β-Si<sub>3</sub>N<sub>4</sub>(0001) (6.0 NH<sub>2</sub>/nm², 6.0 NH/nm²), Cl atom (in Cl3H2NTa; bonded to Ta; one of 3 alike) of the adsorbed product of the step N-TaCl4* + NH3 → N-TaCl3(NH2)* + HCl (earlier: TaCl5 binds at N-H and loses Cl as HCl), surface coverage 0.67 nm⁻²
functional: PBEsol ΔSCF on r2SCAN+rVV10 geometries
remark: not checked against measurements; the product may have lower forms
Cl 2p3/2 core-level shift vs. the mean of the 5 Cl atoms bonded to Ta in gas-phase TaCl<sub>5</sub>: -3.46 eV

amorphous HfO<sub>2</sub> surface at a coverage of 6.7 OH per nm², Cl atom (bonded to Ge; accepting an H bond from O; one of 3 alike) of intact adsorbed GeCl4, surface coverage 0.84 nm⁻²
functional: r2SCAN ΔSCF on r2SCAN+rVV10 geometries
remark: not checked against measurements; one small patch, and a learned potential made the glass; at best metastable, as a reacted form is lower
Cl 2p3/2 BE shift (reference: Cl attached to Ge in GeCl<sub>4</sub> vapor): -3.50 eV
initial-state term of ΔE<sub>B</sub>(Cl 2p3/2) relative to Cl attached to Ge in GeCl<sub>4</sub> gas: -2.23 eV
final-state term of ΔBE(Cl 2p3/2) vs. gas-phase GeCl<sub>4</sub> (reference Cl bonded to Ge): -1.27 eV